r²SCAN gives ordered Mg0.2Cd0.8Se0.4Te0.6 in R3m, No. 160 an effective mass of electrons of 0.12 m₀.
LDA predicts that a two-dimensional crystal of Janus SnSSe in P3m1, No. 156 (1L) has an effective mass of electrons of 0.32 m₀.